| formula | space group | case | theory | remark | solution energy (Au-rich, Ca from bulk Ca) [eV] | solution energy (Al-rich, Ca from bulk Ca) [eV] |
|---|---|---|---|---|---|---|
| purple plague (AuAl2) | Fm-3m | Ca_Au center, rich limits set by the pure elements or spontaneous vacancies, ignoring other compounds | RPBE on r2SCAN geometries | not checked against measurements | 3.36 | 2.11 |